DFT results

trigonal ordered Sn0.2Si0.8C (P3m1, #156) by PET-OMat-S (machine-learned potential) => lowest optical phonon frequency at Γ (imaginary shown as negative) 103.9 cm⁻¹
2H-silicon carbide, biaxially strained by -0.75% in the (0001) plane by PBE => lowest optical phonon frequency at Γ (imaginary shown as negative) 256.9 cm⁻¹